In experiments on unstrained Ga2O3 (β, C2/m), the smallest direct gap is 4.9 eV (ARPES). We ran HSE06@PBE on monoclinic Ga₂O₃ (+3% uniaxial strain along [010]) and found that its calculated minimum direct energy gap is 3.854 eV.